Simulation summary

| formula | system | theory | remark | result |
|---|---|---|---|---|
| H interstitial in amorphous Ga-Sn-Zn-O (Ga:Sn:Zn = 1:2:4) | q = -1, O–H group with O–Sn = 2.20, 2.21, 2.47 Å and H···O = 1.86 Å to the next O | r2SCAN | a learned potential made the glass; this method's wavenumbers just missed their lab check | calculated harmonic O-H stretch frequency 3558 cm⁻¹; O–H bond distance 0.972 Å; Bader charge of the hydrogen atom 0.59 e |
| interstitial H in amorphous In-Ga-Sn-Zn oxide (In:Ga:Sn:Zn = 2:1:1:2) | charge -1, as a hydroxyl whose O is bonded to Sn at 2.21 Å, In at 2.31 Å, In at 2.41 Å, with the next O 2.2 Å from H | r2SCAN | a learned potential made the glass; this method's wavenumbers just missed their lab check | calculated harmonic O-H stretch frequency 3509 cm⁻¹ |
| H interstitial in amorphous In-Ga-Sn-O (In:Ga:Sn = 1:1:1) | charge state -1, H forms a hydroxyl on an O with two In neighbours (2.20, 2.23 Å) and one Ga (2.30 Å), nearest other O 1.88 Å from H | r2SCAN | a learned potential made the glass; this method's wavenumbers just missed their lab check | calculated harmonic O-H stretch frequency 3532 cm⁻¹; O–H bond distance 0.974 Å; Bader charge of the hydrogen atom 0.59 e |
| interstitial H in amorphous In-Si-O with an In/Si atomic ratio of 5/1 | q = -1, O–H group with O–In = 2.08, 2.18, 2.44 Å and H···O = 2.67 Å to the next O | r2SCAN | a learned potential made the glass; this method's wavenumbers just missed their lab check | calculated harmonic O-H stretch frequency 3066 cm⁻¹; O–H bond distance 0.993 Å; Bader charge of the hydrogen atom 0.48 e |
| interstitial H in amorphous In-W-O with an In/W atomic ratio of 14/1 | q = +1, O–H group with O–In = 2.12, 2.22, 2.41 Å and H···O = 1.79 Å to the next O | r2SCAN | a learned potential made the glass; this method's wavenumbers just missed their lab check | calculated harmonic O-H stretch frequency 3379 cm⁻¹; O–H bond distance 0.984 Å; Bader charge of the hydrogen atom 0.61 e |
| H interstitial in amorphous In-Sn-Zn-O (In:Sn:Zn = 4:1:1) | q = -1, O–H group with O–In = 2.23, 2.34, 2.40 Å and H···O = 2.19 Å to the next O | r2SCAN | a learned potential made the glass; this method's wavenumbers just missed their lab check | calculated harmonic O-H stretch frequency 3650 cm⁻¹; O–H bond distance 0.970 Å; Bader charge of the hydrogen atom 0.57 e |
| interstitial H in amorphous Sn-Zn-O with an Sn/Zn atomic ratio of 1/1 | in charge state -1, bonded as H–O(Sn)(Zn)2 with O–Sn 2.17 Å and O–Zn 2.17, 2.18 Å, next O 1.7 Å from H | r2SCAN | a learned potential made the glass; this method's wavenumbers just missed their lab check | calculated harmonic O-H stretch frequency 3064 cm⁻¹; O–H bond distance 0.998 Å; Bader charge of the hydrogen atom 0.62 e |
| interstitial H in amorphous In-Sn-O with an In/Sn atomic ratio of 1/1 | charge state q = +1, hydroxyl with r(O–In) = 2.12, 2.25 Å and r(H···O) = 2.28 Å to the next O | r2SCAN | a learned potential made the glass; this method's wavenumbers just missed their lab check | calculated harmonic O-H stretch frequency 3646 cm⁻¹; O–H bond distance 0.971 Å; Bader charge of the hydrogen atom 0.58 e |